Simulation summary

## Bi1 Co2 Ho5 (I4/mcm)
r2SCAN results
Ho 5d orbital occupancy per atom: 2.1
occupied Ho 5d band centre relative to E_F: -1.73 eV
Co 3d orbital occupancy per atom: 7.9
occupied Co 3d band centre relative to E_F: -1.69 eV
Bi 6s orbital occupancy per atom: 1.6
occupied Bi 6s band centre relative to E_F: -11.41 eV

## Cu1 Fe1 Ge2 Y1 (I-4m2)
r2SCAN results
Y 4d orbital occupancy per atom: 2.2
occupied Y 4d band centre relative to E_F: -2.70 eV
Fe 3d orbital occupancy per atom: 6.8
occupied Fe 3d band centre relative to E_F: -2.43 eV
Cu 3d orbital occupancy per atom: 9.7
occupied Cu 3d band centre relative to E_F: -3.68 eV

## RbTlGeO3 (P-1)
r2SCAN results
Ge 4s orbital occupancy per atom: 0.6
occupied Ge 4s band center relative to the valence band maximum: -7.04 eV
Ge 4p orbital occupancy per atom: 1.0
occupied Ge 4p band center relative to the valence band maximum: -4.09 eV
O 2p orbital occupancy per atom: 5.0
occupied O 2p band center relative to the valence band maximum: -2.55 eV

## Mn1 Ni1 Pt1 Ta1 (Pmmm)
r2SCAN results
Pt 5d orbital occupancy per atom: 8.9
occupied Pt 5d band centre relative to E_F: -4.65 eV

## Y2Zn5Ga3 (Ibam)
r2SCAN results
Y 4d orbital occupancy per atom: 2.4
occupied Y 4d band centre relative to E_F: -2.23 eV
Zn 3d orbital occupancy per atom: 9.9
occupied Zn 3d band centre relative to E_F: -7.64 eV
Ga 4s orbital occupancy per atom: 1.4
occupied Ga 4s band centre relative to E_F: -6.87 eV

## F1 La1 O1 (Pnma)
r2SCAN results
La 5d orbital occupancy per atom: 1.1
occupied La 5d band center relative to the valence band maximum: -2.10 eV
La 4f orbital occupancy per atom: 0.2
occupied La 4f band center relative to the valence band maximum: -1.08 eV
O 2p orbital occupancy per atom: 4.8
occupied O 2p band center relative to the valence band maximum: -0.77 eV

## In3 La4 Ni2 (P2/m)
r2SCAN results
In 5s orbital occupancy per atom: 1.2
occupied In 5s band centre relative to E_F: -5.43 eV
In 5p orbital occupancy per atom: 2.0
occupied In 5p band centre relative to E_F: -1.63 eV

## Cu5Sn2S7 (Cc)
r2SCAN results
Cu 3d orbital occupancy per atom: 9.7
occupied Cu 3d band centre relative to E_F: -2.07 eV
Sn 5s orbital occupancy per atom: 1.3
occupied Sn 5s band centre relative to E_F: -8.83 eV
Sn 5p orbital occupancy per atom: 2.0
S 3p orbital occupancy per atom: 4.8

## TiZnSn (Cmmm)
r2SCAN results
Sn 5p orbital occupancy per atom: 3.2
occupied Sn 5p band centre relative to E_F: -3.80 eV

## Cs1 Ho1 O8 Se2 (P-3)
r2SCAN results
Cs 5p orbital occupancy per atom: 6.0
occupied Cs 5p band center relative to the valence band maximum: -5.12 eV
Ho 5d orbital occupancy per atom: 1.2
occupied Ho 5d band center relative to the valence band maximum: -3.09 eV
Se 4p orbital occupancy per atom: 1.4
occupied Se 4p band center relative to the valence band maximum: -5.01 eV

## Co3 Hf1 P2 (C2/m)
r2SCAN results
Hf 5d orbital occupancy per atom: 3.2
occupied Hf 5d band centre relative to E_F: -3.62 eV
Co 3d orbital occupancy per atom: 7.9
occupied Co 3d band centre relative to E_F: -2.32 eV
P 3p orbital occupancy per atom: 3.7
occupied P 3p band centre relative to E_F: -5.72 eV

## Cs2 Sn1 Te3 (P-1)
r²SCAN+rVV10 results
Cs 5p orbital occupancy per atom: 6.0
occupied Cs 5p band center relative to the valence band maximum: -8.05 eV
Sn 5s orbital occupancy per atom: 1.3
occupied Sn 5s band center relative to the valence band maximum: -7.52 eV
Sn 5p orbital occupancy per atom: 2.3
Te 5s orbital occupancy per atom: 1.8

## As2 Ni1 Sr3 (Pnma)
r²SCAN+rVV10 results
Ni 3d orbital occupancy per atom: 9.1
occupied Ni 3d band centre relative to E_F: -1.34 eV
As 4s orbital occupancy per atom: 1.8
occupied As 4s band centre relative to E_F: -10.68 eV
As 4p orbital occupancy per atom: 4.7
occupied As 4p band centre relative to E_F: -2.69 eV

## Mg6Ga2N (Fm-3m)
r2SCAN results
Ga 4s orbital occupancy per atom: 1.7
occupied Ga 4s band centre relative to E_F: -6.22 eV
Ga 4p orbital occupancy per atom: 3.4
occupied Ga 4p band centre relative to E_F: -2.30 eV
N 2p orbital occupancy per atom: 5.0
occupied N 2p band centre relative to E_F: -4.03 eV

## Ho5Ni2In4 (Pbam)
r2SCAN results
Ho 5d orbital occupancy per atom: 2.2
occupied Ho 5d band centre relative to E_F: -2.12 eV
Ni 3d orbital occupancy per atom: 8.9
occupied Ni 3d band centre relative to E_F: -1.96 eV
In 5s orbital occupancy per atom: 1.1
occupied In 5s band centre relative to E_F: -5.93 eV

## Mg4PdSn2 (Cmmm)
r2SCAN results
Pd 4d orbital occupancy per atom: 9.5
occupied Pd 4d band centre relative to E_F: -3.26 eV
Sn 5s orbital occupancy per atom: 1.8
occupied Sn 5s band centre relative to E_F: -7.33 eV
Sn 5p orbital occupancy per atom: 3.7
occupied Sn 5p band centre relative to E_F: -2.67 eV

## O6 Os1 Rh1 Yb2 (C2/m)
r2SCAN results
Yb 5d orbital occupancy per atom: 1.0
occupied Yb 5d band centre relative to E_F: -5.72 eV
Yb 4f orbital occupancy per atom: 13.4
occupied Yb 4f band centre relative to E_F: -1.17 eV
Rh 4d orbital occupancy per atom: 7.4
occupied Rh 4d band centre relative to E_F: -3.28 eV

## Br5 Cs2 Ni1 (I4mm)
r²SCAN+U+rVV10 results
Cs 5p orbital occupancy per atom: 6.0
occupied Cs 5p band center relative to the valence band maximum: -6.67 eV
Ni 3d orbital occupancy per atom: 8.3
occupied Ni 3d band center relative to the valence band maximum: -3.47 eV
Br 4p orbital occupancy per atom: 5.5
occupied Br 4p band center relative to the valence band maximum: -1.47 eV

## CaLaCu2Si2 (P-3m1)
r2SCAN results
Si 3p orbital occupancy per atom: 3.6
occupied Si 3p band centre relative to E_F: -1.98 eV

## Ag1 As2 Sc1 (P4/nmm)
r2SCAN results
As 4p orbital occupancy per atom: 3.8
occupied As 4p band centre relative to E_F: -3.01 eV

## Ba2 La1 Mn1 Se5 (Cmc2_1)
r²SCAN+rVV10 results
Ba 5p orbital occupancy per atom: 6.0
occupied Ba 5p band center relative to the valence band maximum: -12.28 eV
La 5d orbital occupancy per atom: 1.8
La 4f orbital occupancy per atom: 0.2
occupied La 4f band center relative to the valence band maximum: -1.08 eV
Mn 3d orbital occupancy per atom: 5.4

## Ge1 S4 Yb2 (P2_1/m)
r2SCAN results
S 3p orbital occupancy per atom: 4.6
occupied S 3p band center relative to the valence band maximum: -4.54 eV

## NaLiGeF6 (P312)
r2SCAN results
Ge 4s orbital occupancy per atom: 0.5
occupied Ge 4s band center relative to the valence band maximum: -6.08 eV
Ge 4p orbital occupancy per atom: 0.7
occupied Ge 4p band center relative to the valence band maximum: -3.39 eV
F 2p orbital occupancy per atom: 5.6
occupied F 2p band center relative to the valence band maximum: -1.31 eV

## Mn1 Ru1 V2 (Fm-3m)
r2SCAN results
V 3d orbital occupancy per atom: 3.9
occupied V 3d band centre relative to E_F: -2.46 eV
Mn 3d orbital occupancy per atom: 5.7
occupied Mn 3d band centre relative to E_F: -2.86 eV
Ru 4d orbital occupancy per atom: 7.3
occupied Ru 4d band centre relative to E_F: -3.60 eV